At the PBE+D3(BJ) level, rhombohedral AsSSbTe2 (space group R3m, no. 160) shows a lowest optical phonon at the zone centre (negative if imaginary) of 48.06 cm⁻¹.

According to DFT (PBEsol), BaPtSn (space group P-6m2) has a resistivity times mean free path, ρλ (along c) of 13.04 10⁻¹⁶ Ω m².

At the DFT (PBE) level, CaCdZnS3 (space group P3m1) shows a lattice constant a of 4.144 Å, a lattice constant c of 10.35 Å, a density of 3.387 g/cm³, a mean distance to the nearest neighbour of 2.487 Å, a shortest distance from Cd to its first shell of neighbours of 2.552 Å and a longest distance from Cd to its first shell of neighbours of 2.553 Å.

At the DFT (PBE) level, tetragonal MoO6W (space group P4mm, no. 99) (ε_biax = +2.4% in the (001) plane) shows a lattice constant a of 5.459 Å, a lattice constant c of 3.970 Å, a density of 5.275 g/cm³, a mean distance to the nearest neighbour of 1.846 Å, a shortest distance from Mo to its first shell of neighbours of 1.723 Å and a longest distance from Mo to its first shell of neighbours of 1.941 Å.